First-principles data

LDA run on Ba-Au-Zn-In compound BaAuZnIn (R3m), (11-20)-oriented surface, film 4.5 angstroms in thickness (remark: doubtful: it includes the strain energy of another functional's geometry) finished: surface energy = 0.92 J/m2
PBEsol run on La-Sc-Zn compound LaScZn2 (P4/mmm), (110)-oriented surface, film 9.7 angstroms in thickness finished: surface energy = 1.10 J/m2
HSE06 run on strontium palladium antimonide (SrPd2Sb2) (P4/nmm), (100)-oriented surface, film 9.3 angstroms in thickness (remark: doubtful: it includes the strain energy of another functional's geometry) finished: surface energy = 0.69 J/m2
MS0 run on LuPb2 (I4/mmm), (100) surface, 11.5 Å film (remark: doubtful: it includes the strain energy of another functional's geometry) finished: surface energy = 0.79 J/m2
SevenNet-l3i5 (machine-learned potential) run on HfAu4Ga (Cmmm), (100) surface, 7.3 Å film finished: surface energy = 0.60 J/m2
PET-OMat-S (machine-learned potential) run on Hf-Fe-Cu compound Hf2FeCu (P4/mmm), (110)-oriented surface, film 8.8 angstroms in thickness finished: surface energy = 1.55 J/m2
PET-OMat-S (machine-learned potential) run on Mg2ZnSSe2(100) slab (Cmc21), film 6.2 angstroms in thickness finished: surface energy = 0.46 J/m2
SevenNet-l3i5 (machine-learned potential) run on vanadium chromium aluminum carbide (V3CrAl2C2) (P3m1), (11-20)-oriented surface, film 5.7 angstroms in thickness finished: surface energy = 2.73 J/m2